Calculated properties

Vacancy-mediated migration of Ir in Al2Cu (space group I4/mcm) (solute Ir substituted for Al plus an Al vacancy as the starting pair, whose minimum-energy configuration has Ir on the Cu site, rich conditions bounded by the pure elements or by vacancies forming spontaneously, ignoring competing phases) was studied in RPBE on r²SCAN geometries (remark: the same calculation in r2SCAN missed its lab check; a lower, disordered structure isn't counted; diffusion in real samples may be far faster), where its activation energy for diffusion including vacancy formation in the copper-rich limit equals 1.70 eV and its activation energy for diffusion including vacancy formation in the aluminum-rich limit equals 1.93 eV.
The band of the rock of CH2 bonded to C and Ru (mixed with the bend of OH bonded to two Al; twist of CH2 bonded to C and Ru; the 3rd highest in wavenumber of 3 such; one mode per cell) at the reacting site after the step Ru(dmbd)(CO)3 → Ru(dmbd)(CO)2* + CO (dmbd = 2,3-dimethylbutadiene) on hydroxylated α-Al2O3(0001), with 15.3 bridging OH per nm² (1.4 nm² cell) was studied in r²SCAN+rVV10 (remark: such values missed their lab check in r2SCAN+rVV10; the product may have lower forms), where its harmonic vibrational frequency equals 777 cm^-1.
Within HSE, the (B_Al–H_i) defect complex in wurtzite AlN (space group P63mc) (charge 0, spin 1/2, about Cs symmetry, nucleus: N with 1 B at 1.60 Å and 3 Al at 1.92 to 1.93 Å, 1.6 Å from the atom with the most spin, mean of 2 alike) (remark: this charge is never the stable one) is found to have a nitrogen-14 hyperfine interaction tensor eigenvalue closest to zero of 6.02 MHz, a ¹⁴N principal hyperfine coupling constant (middle by magnitude) of 6.52 MHz, a ¹⁴N HFC tensor principal value of greatest magnitude of 13.6 MHz and a core contribution to A_iso(¹⁴N) of -1.29 MHz.
Co on Ni's site in Ni2Al3 (space group P-3m1) was studied in optB86b-vdW on r²SCAN geometries (remark: not checked against measurements), where its dissolution energy of Co with elemental bulk Co and Ni as reference states equals 0.33 eV.
Within HSE06//r²SCAN+rVV10, an adsorbed Re monomer on ML 1T-ZrS2 (remark: the same calculation in r2SCAN+rVV10 missed its lab check on barriers) is found to have a minimum activation energy for surface diffusion by hopping of 0.786 eV.
An O atom (bonded to 3 Ga; 3.48 Å from the defect) at an O vacancy (charge +2; the missing O was bonded to 2 Ga and 1 Zn; nearest metals Ga at 2.0 Å, Ga at 2.3 Å, Zn at 2.5 Å, Ga at 3.1 Å and Ga at 3.4 Å) in a-GaZnO (Ga:Zn = 2:1) was studied in r²SCAN (remark: such values missed their lab check; a learned potential made the glass; includes a lasting rearrangement of the glass), where its ¹⁷O C_Q equals 5.20 MHz and its η_Q equals 0.19.
Within TASK, O vacancy with added N near the amorphous HfO2/amorphous InGaZn4O7 interface (0.2 Å into the a-HfO2 from interface 1) (remark: one site in one model; a metastable level in HSE06; includes a wider rearrangement of the stack; the same calculation in HSE06 missed its lab check) is found to have a thermodynamic charge-state transition energy (+4/+3) measured from the valence band top of amorphous InGaZn4O7 of 0.51 eV and a thermodynamic charge-state transition energy (+3/+2) measured from the valence band top of amorphous InGaZn4O7 of 0.84 eV.
Within LAK on r²SCAN geometries, a Zn atom (bonded to 4 O; 3.80 Å from the defect) at an O vacancy holding one H (charge -1; as H on metal; the missing O was bonded to 1 Ga and 2 Zn; nearest metals Zn at 1.5 Å, Zn at 2.1 Å, Ga at 2.7 Å, Ga at 2.9 Å and Ga at 3.4 Å) in amorphous Ga-Zn oxide (Ga:Zn = 1:1) (remark: such values missed their lab check; a learned potential made the glass; metals trap two of the electrons) is found to have a ⁶⁷Zn NMR quadrupolar coupling parameter C_Q of -18.4 MHz.
Within ωB97M-V//r²SCAN+rVV10, the etch step H(g) → H (on its neighbour C), with the surface's C-C parted (the first reaction of H• near the C-C back bond of (*C)2(*CF)CF) on F-terminated diamond(100)-(2×1) with one F per dimer atom (1.01 nm² slab cell) (remark: not checked against measurements) is found to have an E_ads before reaction (negative = bound) of 0.01 eV and a reaction energy referenced to the separated reactants of 0.72 eV.
Within B3LYP-D4/C-PCM, the second transition state in the aqueous oxidation of the Si-H bond of SiH(SiH3)2-H (a cluster model of silicon) by HO2⁻ (4 further explicit waters, etchant at 1 mol/L, multistep oxidation; at this point: H-O forms, Si-H breaks and O-O breaks) is found to have a distance between the central Si and the leaving H of 1.620 Å and a magnitude of the imaginary vibrational frequency of 640 cm^-1.
Within r²SCAN+rVV10, S-doped monoclinic ZrO2 (P21/c) with S on 6.25% of anion sites (unstrained Zr32O60S4 supercell) (remark: not checked against measurements) is found to have a relative energy (polar Pca2_1 phase = 0) of -57.4 meV per formula unit.
Within optB86b-vdW, a bilayer of GaSe-type GaInS2 (S-Ga-In-S from the bottom) on HfSe2 in AbC BccB stacking (sites labeled bottom to top, uppercase for anions and lowercase for cations, strained to the same lattice parameter) (remark: not checked against measurements) is found to have an electrostatic potential of the top vacuum region relative to the bottom one of -372.8 mV, a rigid-layer shear mode frequency of 11.2 cm^-1 and a rigid-layer breathing mode frequency of 27.5 cm^-1.